Calculations on the (001) surface of CaO (calcium oxide) (19.4 Å thin film) with HSE06@PBE yield an electron affinity of 1.01 eV. Experimentally, CaO (Fm-3m) has an electron affinity of 1 eV. Calculations on a 3R-silver indium oxide(11-20) slab (4.9 Å thin film) with DFT (PBEsol) yield an electron affinity of 4.47 eV. With DFT (PBEsol), we obtain for a H1 In1 O2(100) slab [Pmn2_1, No. 31] (4.9 Å thin film) an electron affinity of 4.64 eV. With DFT (PBE), we obtain for an Al2 Ge1 O7 Si1(010) slab [Cm, No. 8] (11.8 Å thin film) an electron affinity of 4.17 eV. Calculations on the (10-10) surface of Ga3PAs2 [P63mc] (3.4 Å film) with DFT (PBEsol) yield an electron affinity of 3.54 eV. With r2SCAN meta-GGA, we obtain for the (010) surface of B3SbAs2 [Imm2] (15.7 Å film) an electron affinity of 4.69 eV. With PBE0@PBE, we obtain for a free-standing 2D crystal of PbSnO2 (lead tin oxide) [P4/nmm, No. 129] (1L) (remark: doubtful) an electron affinity of 1.28 eV. With HSE06 hybrid DFT, we obtain for a sheet of Bi5SbTe8Se (remark: doubtful) an electron affinity of 4.52 eV. Calculations on the (10-10) surface of InN (indium nitride) (9.3 Å thin film) with HSEsol yield an electron affinity of 4.78 eV. As measured, InN (P63mc) has an electron affinity of 5.8 eV (approximate). Calculations on the (11-20) surface of AlBNP [P3m1] (11.1 Å film) with HSE06@PBE yield an electron affinity of 3.15 eV. Calculations on the (100) surface of lautite (CuAsS) (11.2 Å thin film) with DFT-LDA yield an electron affinity of 4.44 eV. Calculations on a sheet of Ga2TeSe [R3m] (1 layer) with DFT-LDA (remark: doubtful) yield an electron affinity of 3.99 eV.